First-principles data

## TiBi2SrO6 in R3
r²SCAN results
hole effective mass (harmonic mean over directions): 2.879 m_e
median optical transition energy: 6.036 eV